Simulation summary

inverse perovskite La₃InN, (111) surface by PBE -> surface energy 0.95 J/m²
SnS containing 10^19.5 Na atoms/cm³, grown at 300 °C and anion richness 1 (0 = anion-poor, 1 = anion-rich) by r2SCAN (remark: an upper limit) -> log10 of the compensating charge concentration in cm⁻³ 12
Re47Pt (space group P-62m) by r2SCAN -> computed band-gap energy 0.00 eV
GaN: GaN with 1 C, 1 Ga and 1 O added, and 2 N removed, in charge state +1, structure 695c31 by PBEsol -> E_rel (start = 0) -0.50 eV
tetragonal NiPtGe (space group P4/nmm, tetragonal), (111) surface, spin-unpolarized by r2SCAN -> surface energy 1.29 J/m²
Pr4Zn2P2O5 (space group Cmce) by r2SCAN -> ΔH_f -2.56 eV/atom
Dy5Pd2Tl (space group I4/mcm) by r2SCAN -> cell volume per atom 25.5 Å³/atom
rhombohedral BiCd₂GaO₆ (space group R3, rhombohedral) by HSE06 -> computed minimum vertical gap between the valence and conduction bands 1.21 eV